DFT results

Compound	Symmetry	System	Functional	Result
Mg3W2Mo3N10	R3m	temperature: 300	r2SCAN	τ$_{4ph}$⁻¹/τ$_{tot}$⁻¹ for heat-carrying modes (r2SCAN-BTE, T = 300 K) 1.8 %; phonon mean free path at 50% cumulative lattice thermal conductivity at 300 K (BTE, r2SCAN) 102.7 nm
hexagonal vanadium sulfide (VS)	P6$_3$/mmc	temperature: 300	r2SCAN	τ$_{4ph}$⁻¹/τ$_{tot}$⁻¹ for heat-carrying modes (r2SCAN-BTE, T = 300 K) 5.0 %; phonon mean free path at 50% cumulative lattice thermal conductivity at 300 K (BTE, r2SCAN) 63.3 nm; r2SCAN gain in phonon thermal conductivity at 300 K with all elements monoisotopic 0.4 %
delafossite CuAlO2	R-3m	temperature: 300	r2SCAN	τ$_{4ph}$⁻¹/τ$_{tot}$⁻¹ for heat-carrying modes (r2SCAN-BTE, T = 300 K) 9.5 %; phonon mean free path at 50% cumulative lattice thermal conductivity at 300 K (BTE, r2SCAN) 81.3 nm
TaSn3Nd3PbO14	No. 152	temperature: 300	r2SCAN	τ$_{4ph}$⁻¹/τ$_{tot}$⁻¹ for heat-carrying modes (r2SCAN-BTE, T = 300 K) 12.0 %; phonon mean free path at 50% cumulative lattice thermal conductivity at 300 K (BTE, r2SCAN) 46.3 nm
cubic Ag$_3$Ge$_2$Si$_3$P$_6$	I-43m	temperature: 300	r2SCAN	τ$_{4ph}$⁻¹/τ$_{tot}$⁻¹ for heat-carrying modes (r2SCAN-BTE, T = 300 K) 17.2 %
Mg3VSe4	Pm-3m	temperature: 300	r2SCAN+rVV10	τ$_{4ph}$⁻¹/τ$_{tot}$⁻¹ for heat-carrying modes (r2SCAN-BTE, T = 300 K) 12.0 %; phonon mean free path at 50% cumulative lattice thermal conductivity at 300 K (BTE, r2SCAN) 209.6 nm
rhombohedral Sb$_4$Te$_2$Se	R-3m	temperature: 300	r2SCAN+rVV10	τ$_{4ph}$⁻¹/τ$_{tot}$⁻¹ for heat-carrying modes (r2SCAN-BTE, T = 300 K) 17.4 %; phonon mean free path at 50% cumulative lattice thermal conductivity at 300 K (BTE, r2SCAN) 9.1 nm
rhombohedral gadolinium lutetium oxide (GdLuO$_3$)	R3c	temperature: 300	r2SCAN	τ$_{4ph}$⁻¹/τ$_{tot}$⁻¹ for heat-carrying modes (r2SCAN-BTE, T = 300 K) 3.4 %; phonon mean free path at 50% cumulative lattice thermal conductivity at 300 K (BTE, r2SCAN) 104.1 nm
trigonal indium bromide (InBr$_3$)	P-3	temperature: 300	r2SCAN	τ$_{4ph}$⁻¹/τ$_{tot}$⁻¹ for heat-carrying modes (r2SCAN-BTE, T = 300 K) 12.7 %; phonon mean free path at 50% cumulative lattice thermal conductivity at 300 K (BTE, r2SCAN) 29.5 nm
monoclinic VPS$_3$	C2/m	temperature: 300	r2SCAN+rVV10	τ$_{4ph}$⁻¹/τ$_{tot}$⁻¹ for heat-carrying modes (r2SCAN-BTE, T = 300 K) 4.4 %; phonon mean free path at 50% cumulative lattice thermal conductivity at 300 K (BTE, r2SCAN) 89.5 nm
triclinic magnesium aluminum oxide (Mg$_5$Al$_6$O$_{14}$)	P-1	temperature: 300	r2SCAN	τ$_{4ph}$⁻¹/τ$_{tot}$⁻¹ for heat-carrying modes (r2SCAN-BTE, T = 300 K) 2.4 %; phonon mean free path at 50% cumulative lattice thermal conductivity at 300 K (BTE, r2SCAN) 72.6 nm
VO	P63/mmc	temperature: 300, grain: 20	r2SCAN	τ$_{4ph}$⁻¹/τ$_{tot}$⁻¹ for heat-carrying modes (r2SCAN-BTE, T = 300 K) 3.7 %; phonon mean free path at 50% cumulative lattice thermal conductivity at 300 K (BTE, r2SCAN) 115.8 nm
cubic magnesium vanadium sulfide (Mg$_3$VS$_4$)	Pm-3m	temperature: 300, grain: 20	r2SCAN+rVV10	τ$_{4ph}$⁻¹/τ$_{tot}$⁻¹ for heat-carrying modes (r2SCAN-BTE, T = 300 K) 13.2 %; phonon mean free path at 50% cumulative lattice thermal conductivity at 300 K (BTE, r2SCAN) 73.7 nm
monoclinic CrSiS$_3$	C2/m	temperature: 300	r2SCAN+rVV10	τ$_{4ph}$⁻¹/τ$_{tot}$⁻¹ for heat-carrying modes (r2SCAN-BTE, T = 300 K) 4.0 %; phonon mean free path at 50% cumulative lattice thermal conductivity at 300 K (BTE, r2SCAN) 127.6 nm
CeTa3S6	P6322	temperature: 300	r2SCAN	τ$_{4ph}$⁻¹/τ$_{tot}$⁻¹ for heat-carrying modes (r2SCAN-BTE, T = 300 K) 6.0 %; phonon mean free path at 50% cumulative lattice thermal conductivity at 300 K (BTE, r2SCAN) 76.5 nm
cubic Zn$_4$B$_6$O$_{13}$	I-43m	temperature: 300	r2SCAN	τ$_{4ph}$⁻¹/τ$_{tot}$⁻¹ for heat-carrying modes (r2SCAN-BTE, T = 300 K) 5.7 %